Ge1 Y1 Zr1 in I4/mmm, Al_Ge, substituted fraction x = 1/10 | DFT (r2SCAN) | lattice constant a: 4.162 Å | lattice constant c: 16.01 Å | mean distance from the doped site to its 9 nearest neighbours: 3.035 Å | change in volume per atom: 0.699 %